With r2SCAN meta-GGA, we obtain for apatite-type Ba₅Os₃O₁₅Cl an electron effective mass m* of 24.00 m_e. With r2SCAN meta-GGA, we obtain for LiBaAsF6 (space group P312) a number of 2p electrons per fluorine atom in filled states of 5.7 and an occupied F 2p band center relative to the valence band maximum of -3.66 eV. With r2SCAN meta-GGA, we obtain for La₆AlGe₂ (space group No. 71) a partial DOS of La 5d states at EF per eV and La atom of 0.71, a partial DOS of La 4f states at EF per eV and La atom of 0.065, a partial DOS of Al 3p states at EF per eV and Al atom of 0.23, a partial DOS of Ge 4s states at EF per eV and Ge atom of 0.006 and a partial DOS of Ge 4p states at EF per eV and Ge atom of 0.12. Calculations on Li₃PaNp₂Te₆ (space group No. 12) with r²SCAN+rVV10 yield an average Bader volume per Li atom of 4.3 Å3, an average Bader volume per Pa atom of 24.0 Å3, an average Bader volume per Np atom of 23.8 Å3 and an average Bader volume per Te atom of 44.9 Å3.